* Zr10Cu4InGa (space group Cmmm): PET-MAD-S 1.6 (machine-learned potential) (remark: doubtful: it relaxed to a cell whose proportions differ from the given one's by over 8%) K0 104 GPa
* Co2Pt3Ni (space group No. 164): EAM (force field) cell volume per atom 12.9 Å³ per atom
* Co5Pd4Ni (space group P3m1): PET-OMat-S (machine-learned potential) elastic constant C44 58.72 GPa, Poisson's ratio from the Hill-averaged bulk and shear moduli 0.323
* Ti3MoN2 (100) surface (space group No. 12), 8.5 Å film: DFT-r2SCAN mean nearest-neighbour distance 2.061 Å, slab thickness between the outermost nuclei 6.702 Å, minimum interatomic distance 2.001 Å
* V6Pd3Ni2Ag (space group No. 12): DFT-PBEsol cell volume per atom 13.1 Å³ per atom
* SrReF6 (001) surface (space group No. 225), 13.0 Å film: DFT-PBEsol theoretical E_gap 1.14 eV
* Ba4GeTeIBr (space group No. 10): DFT-PBEsol K0 22 GPa
* NiAl5 (space group P-3m1), (10-10) surface, 9.8 Å film: DFT-r2SCAN workfunction 4.09 eV
* Sc3S2 (0001) surface (space group No. 167), 8.8 Å film: DFT-r2SCAN surface energy γ 1.30 J/m2
* AuCu4 (space group No. 12), neutral Cu vacancy, 30-atom cell: r2SCAN+D3(BJ) electronic density of states near the Fermi level (within about 0.4 eV) 0.279 states/eV per atom
* ScRu2Ga2 (100) surface (space group No. 127), 7.0 Å film: DFT-r2SCAN surface energy γ 2.12 J/m2
* TaSi4C5 (space group P3m1), Sb substituting for Ta, 1 in 4: DFT-r2SCAN a-axis lattice constant 3.129 Å, c-axis lattice parameter 13.18 Å, mean dopant-site bond length (CN = 4) 2.145 Å, lattice volume change on a per-atom basis 0.516 %
* PtAu5Zn2 (space group No. 160), middle pair: DFT-HSE06 (remark: doubtful) electronic density of states near the Fermi level (within about 0.4 eV) 0.288 states/eV per atom
* CoNiAs (110) surface (space group No. 216), 3.8 Å film: DFT (LDA) workfunction 5.03 eV
* Ti3AlC (space group No. 166): DFT (LDA) electronic density of states near the Fermi level (within about 0.4 eV) 0.700 states/eV per atom
* Cr6InSi (space group No. 200), neutral Si-on-In antisite defect, 32-atom cell: DFT-PBEsol electronic density of states near the Fermi level (within about 0.4 eV) 0.759 states/eV per atom